First-principles data

ZrAuZn (No. 194)
functional: r²SCAN
quadrupole coupling size (Zn): 19.6 MHz
highest NQR line (Zn): 5.87 MHz